Calculated properties

G0W0@r²SCAN run on CdAlSbTe in #160 finished: theoretical G₀W₀ quasiparticle band gap = 1.87 eV
r²SCAN run on NdMgGa in P-62m finished: bulk modulus K = 59 GPa
r²SCAN run on Mg3CdSe4 in P-43m, (331) surface finished: surface energy σ = 0.64 J/m²
r²SCAN+rVV10 run on VS₂ in #160 finished: mass density = 3.61 g cm⁻³, signed distance to the hull of all other phases (positive above) = 15 meV atom⁻¹, cohesion energy = 4.73 eV atom⁻¹, Fermi-level density of states = 0.09 per eV per atom
r²SCAN+rVV10 run on TlYSe₂ in #166 finished: modulus of elasticity in shear = 27 GPa, Young's modulus (Y) = 67 GPa
r²SCAN run on La₃Bi₂Te in #71 finished: magnetic moment per atom = 0.00 Bohr magnetons per atom
r²SCAN run on TaPd₂Cu (001) surface in #59 finished: ΔE_H* (r2SCAN) = -0.38 eV, E_ads of OH (r2SCAN) = -1.097 eV, r2SCAN adsorption energy of H relative to that of OH = 0.72 eV
GGA-PBEsol run on CeCu₄Al in #65 finished: average volume per atom = 15.2 A^3/atom
r²SCAN run on Zr₃NiN (011) surface in #63, nonmagnetic calculation finished: surface energy σ = 2.01 J/m²
RPBE run on delta-AuSn (112̄4) surface finished: surface energy σ = 0.45 J/m²
r²SCAN+rVV10 run on CdGa₄As₄S in #160 finished: mass density = 5.23 g cm⁻³, signed distance to the hull of all other phases (positive above) = 7 meV atom⁻¹, cohesion energy = 3.38 eV atom⁻¹
r²SCAN run on Pb₁₅Ti₁₆ReO₄₈ in #8 finished: modulus of elasticity in shear = 43 GPa, Young's modulus (Y) = 106 GPa